{"compound": "ordered YIn0.5Ga0.5", "space_group": "No. 38", "method": "PET-OMAD-S (machine-learned potential)", "softest optical mode frequency at q = 0 (negative if unstable) [1/cm]": 81.16}